DFT (LDA) gives polar orthorhombic (Pca21) HfO2 with Y on 12.5% of the cation sites, Si on 6.25% of the cation sites and compensating vacancies on 3.12% of the O sites (stress-free, one quasi-random Hf26Y4Si2O62 cell) a mean static dielectric constant at fixed strain of 24.6, a static dielectric tensor component ε11 at fixed strain, with 1 along the long axis a of 19.1, an ε22(0), electronic plus ionic, at fixed strain of 24.3 and a static relative permittivity εr along the polar c-axis at constant strain of 30.4.

DFT (r2SCAN) gives ZrO₂:Nb,N (P21/c monoclinic) with 3.12% cation-site Nb and 1.56% anion-site N (relaxed lattice parameters and positions (zero stress), one Zr₃₁NbO₆₃N SQS, no configurational averaging) a mean static dielectric constant at fixed strain of 20.6, a smallest principal static relative permittivity, strain-clamped of 16.7, a middle principal static relative permittivity at fixed strain of 21.9 and a largest principal static dielectric constant at fixed strain of 23.3.